DFT results

Formula & Symmetry & Method & Result \\
\hline
Rb$_{2}$Se$_{2}$S & Cmc2$_{1}$ & r2SCAN+rVV10 shifted to the HSE06 gap & refractive index at 589 nm (along a) 2.70; refractive index at 589 nm (along b) 2.00; refractive index at 589 nm (along c) 2.37 \\
Mg$_{30}$AlSnO$_{32}$ & P4/mmm & r2SCAN shifted to the HSE06 gap & refractive index at 589 nm (across c) 1.84; refractive index at 589 nm (along c) 1.83 \\
NaLiTi2O4 & P1 & r2SCAN+U shifted to the HSE06 gap & refractive index at 589 nm (perpendicular to the ab plane) 1.93; refractive index at 589 nm (at 26° from a) 2.30; refractive index at 589 nm (at 26° from b) 2.68 \\
Y$_{5}$Tc$_{2}$O$_{12}$ & C2/m & r2SCAN shifted to the HSE06 gap & refractive index at 589 nm (at 4° from b) 1.84; refractive index at 589 nm (at 21° from c) 2.09; refractive index at 589 nm (at 39° from a) 2.23 \\
ordered Cs$_{1.5}$Rb$_{0.5}$AuAs & Pm & r2SCAN+rVV10 shifted to the HSE06 gap & refractive index at 589 nm (at 29° from a) 2.58; refractive index at 589 nm (at 48° from c) 3.55; refractive index at 589 nm (along b) 3.74 \\
TlPaCl$_{6}$ & C2/m & r2SCAN+rVV10 shifted to the HSE06 gap & refractive index at 589 nm (along b) 1.92; refractive index at 589 nm (at 4° from c) 1.94; refractive index at 589 nm (nearly perpendicular to the bc plane) 1.95 \\
strontium nickel niobate (Sr$_{3}$NiNb$_{2}$O$_{9}$) & P$\bar{3}$m1 & r2SCAN+U shifted to the HSE06 gap & refractive index at 589 nm (across c) 2.16; refractive index at 589 nm (along c) 2.14 \\
C7H7BrN2O & P-1 & r2SCAN+rVV10 shifted to the HSE06 gap & refractive index at 589 nm (at 30° from a) 1.62; refractive index at 589 nm (at 54° from b) 1.94; refractive index at 589 nm (at 25° from c) 2.04 \\
Cs2Zr(BO3)2 & R-3m & r2SCAN+rVV10 shifted to the HSE06 gap & refractive index at 589 nm (across c) 1.82; refractive index at 589 nm (along c) 1.73 \\
C$_{20}$H$_{22}$CuN$_{4}$O$_{8}$ & P$\bar{1}$ & r2SCAN+rVV10 shifted to the HSE06 gap & refractive index at 589 nm (at 3° from b) 1.54; refractive index at 589 nm (at 24° from a) 1.84; refractive index at 589 nm (at 27° from c) 2.07 \\
ordered CrSI$_{0.5}$Cl$_{0.5}$ & Pmm2 & r2SCAN+rVV10 shifted to the HSE06 gap & refractive index at 589 nm (along a) 3.10; refractive index at 589 nm (along b) 3.24; refractive index at 589 nm (along c) 2.79 \\
Rb2USe2S2 & Immm & r2SCAN+rVV10 shifted to the HSE06 gap & refractive index at 589 nm (along a) 2.76; refractive index at 589 nm (along b) 3.29; refractive index at 589 nm (along c) 2.76 \\
RbNaCN$_{2}$ & P2/c & r2SCAN shifted to the HSE06 gap & refractive index at 589 nm (nearly perpendicular to the ab plane) 1.55; refractive index at 589 nm (along b) 1.71; refractive index at 589 nm (at 5° from a) 1.91 \\
C$_{14}$H$_{4}$N$_{4}$F$_{6}$ & P$\bar{1}$ & r2SCAN+rVV10 shifted to the HSE06 gap & refractive index at 589 nm (at 46° from a) 1.48; refractive index at 589 nm (at 39° from b) 1.98; refractive index at 589 nm (at 31° from c) 2.24 \\
Rb5PaSe5 & C2/m & r2SCAN shifted to the HSE06 gap with spin–orbit coupling & refractive index at 589 nm (at 16° from a) 2.18; refractive index at 589 nm (at 37° from c) 2.21; refractive index at 589 nm (along b) 2.39 \\
C$_{7}$H$_{7}$ClN$_{2}$ & P$\bar{1}$ & r2SCAN+rVV10 shifted to the HSE06 gap & refractive index at 589 nm (at 46° from a) 1.57; refractive index at 589 nm (at 21° from c) 1.86; refractive index at 589 nm (at 42° from b) 2.08 \\
RbCeNiSe$_{3}$ & Cmcm & r2SCAN+rVV10 shifted to the HSE06 gap & refractive index at 589 nm (along a) 2.85; refractive index at 589 nm (along b) 2.53; refractive index at 589 nm (along c) 2.53 \\
Ba$_{2}$VO$_{4}$ & Pnma & r2SCAN+U shifted to the HSE06 gap & refractive index at 589 nm (along a) 2.01; refractive index at 589 nm (along b) 1.98; refractive index at 589 nm (along c) 1.98 \\
AgPtIO6 & P-31c & r2SCAN shifted to the HSE06 gap & refractive index at 589 nm (across c) 2.73; refractive index at 589 nm (along c) 2.54 \\
CsErP2O7 & P21/c & r2SCAN shifted to the HSE06 gap & refractive index at 589 nm (at 23° from a) 1.59; refractive index at 589 nm (along b) 1.60; refractive index at 589 nm (at 37° from c) 1.61 \\
NaCu$_{2}$TeCl$_{8}$ & P$\bar{1}$ & r2SCAN+rVV10 shifted to the HSE06 gap & refractive index at 589 nm (at 50° from c) 1.96; refractive index at 589 nm (at 37° from b) 2.12; refractive index at 589 nm (at 18° from a) 2.22 \\
LiMnIn$_{2}$Cl$_{5}$ & Cmc2$_{1}$ & r2SCAN+U+rVV10 shifted to the HSE06 gap & refractive index at 589 nm (along a) 2.34; refractive index at 589 nm (along b) 2.14; refractive index at 589 nm (along c) 2.14 \\
K$_{5}$ReO$_{6}$ & C2/m & r2SCAN shifted to the HSE06 gap & refractive index at 589 nm (along b) 1.98; refractive index at 589 nm (at 5° from a) 1.98; refractive index at 589 nm (nearly perpendicular to the ab plane) 2.00 \\
LiAgIn$_{2}$S$_{4}$ & I$\bar{4}$2m & r2SCAN shifted to the HSE06 gap & refractive index at 589 nm (across c) 2.50; refractive index at 589 nm (along c) 2.51 \\